Simulation summary

TS for gas-phase activation of N2H4 by Pt(CH3)2(CO) via oxidative addition to form Pt(CH3)2(NH2)2(CO), singlet path / ωB97X-D3(BJ) (remark: spin-contaminated) / breaking N–N bond length 2.02 Å / N-N Mayer bond order (breaking bond) 0.57 / shorter incipient Pt-N bond distance 2.10 Å / Mayer bond order between Pt and N in the shorter forming bond 0.55 / longer incipient Pt-N bond distance 2.23 Å / Mayer bond order of the longer forming Pt–N bond 0.46